Computed values

Zn2V3O8 (No. 1); r2SCAN+U; formation energy -2.21 eV/atom
lithium iridate (No. 2); DFT-r2SCAN; formation energy -1.56 eV/atom
Ti2InC MAX phase; r2SCAN0; formation energy -0.83 eV/atom
ZnSb2O6 (P42/mnm); revTPSS; formation energy -1.45 eV/atom
ScHfZn2 (No. 123); DFT-r2SCAN; formation energy -0.31 eV/atom
Ba5Sb3 (No. 193); r2SCAN+rVV10; formation energy -1.26 eV/atom
CdI2-type TiCl2 (P-3m1); r2SCAN0; formation energy -2.11 eV/atom; vs experiment: formation enthalpy = -513.8 kJ/mol (298 K)
K3Np2O7 (No. 5); DFT-r2SCAN; formation energy -2.82 eV/atom
K3CeCd2O6 (No. 12); DFT-r2SCAN; formation energy -1.87 eV/atom
Ti5CrMn4 (P4/mmm); DFT-r2SCAN; formation energy -0.09 eV/atom
Ba3BiHf2O9 (No. 164); DFT-r2SCAN; formation energy -3.05 eV/atom
1T-titanium(IV) telluride (No. 164); r2SCAN0; formation energy -0.89 eV/atom; vs experiment: formation enthalpy = -50.9 kcal/mol, or -0.736 eV/atom
K2CuNiF6 (P4/mbm); r2SCAN+U; formation energy -2.54 eV/atom
B2 TiOs (No. 221); r2SCAN0; formation energy -1.01 eV/atom
LaYGaGe (No. 38); DFT-r2SCAN; formation energy -0.86 eV/atom
RbNiP (No. 11); r2SCAN+rVV10; formation energy -0.48 eV/atom
PuNI (No. 129); r2SCAN+rVV10; formation energy -1.57 eV/atom
Ca5Sn2Bi (No. 140); DFT-r2SCAN; formation energy -0.86 eV/atom
Ti2Pd4In3 (No. 12); DFT-r2SCAN; formation energy -0.50 eV/atom
Ba3AlO4 (Pnma); DFT-r2SCAN; formation energy -2.89 eV/atom
Sm2O2Se (P-3m1); DFT-r2SCAN; formation energy -3.36 eV/atom
U2N2Te (No. 139); DFT-r2SCAN; formation energy -1.69 eV/atom
La5Ge6 (No. 65); DFT-r2SCAN; formation energy -0.88 eV/atom
La4Ag2C (No. 12); DFT-r2SCAN; formation energy -0.24 eV/atom